Within DFT (r2SCAN), LaAuAs (P63/mmc) is found to have a formation enthalpy of -1.15 eV atom⁻¹. orthorhombic silver iodate (P212121) was studied in PBEsol, quasi-harmonic to first order, where its orientationally averaged linear TEC α at room temperature (GGA-PBEsol) equals 24.9 ppm/°C, its average Grüneisen parameter at room temperature (PBEsol) equals 1.18 and its thermal pressure coefficient αK_T at room temperature (PBEsol) equals 2.68 MPa/K. trigonal Ni2Al (P-3m1) was studied in derived from the RPA on formation and cohesion (on PBEsol's orbitals), where its RPA heat of formation per unit mass equals 0.842 kJ/g. polarite (Pd2PbBi) was studied in DFT (r2SCAN), where its occupied Pd d-state mismatch relative to copper equals 0.25 eV. Within r2SCAN+rVV10, orthorhombic K2PdP2 (Cmcm) is found to have a volumetric mass density of 3.19 g/cc and a ΔE vs. competing phases of -64 meV per atom. In experiments on it, the density is 3.142 g/cm³ (K2PdAs2 type, X-ray). Within DFT-PBE, orthorhombic EuPdCd (Pnma) is found to have a formation enthalpy of -0.64 eV atom⁻¹. Within r2SCAN+U, trigonal manganese tantalate (P-31m) is found to have a site magnetic moment (max.) of 4.34 μ_B, a saturation magnetisation μ_0M_s of 0.00 T and an energy gain of the FM state over the most stable alternative spin configuration of -4.2 meV per magnetic atom. Within DFT (r2SCAN), KAlP2S6 (Fdd2) is found to have a formation enthalpy of -0.80 eV atom⁻¹. Within r2SCAN+rVV10, Rb2OsCl6 (I4/mmm) is found to have a formation enthalpy of -1.51 eV atom⁻¹. monoclinic Na2Ge3P3 (C2/m) was studied in DFT (r2SCAN), where its formation enthalpy equals -0.32 eV atom⁻¹. spinel Lu2MgS4 was studied in DFT (r2SCAN), where its B_0 equals 70 GPa. Within r2SCAN+U, CuFe2O4 (R3m) is found to have a site magnetic moment (max.) of 3.95 μ_B, a saturation magnetisation μ_0M_s of 0.94 T, an absolute DOS spin polarization at E_F of 100 % and an energy gain of the FM state over the most stable alternative spin configuration of -98 meV per magnetic atom. Measurements on CuFe2O4 (I41/amd) find a saturation magnetisation of 0.17 T (298 K, slow-cooled).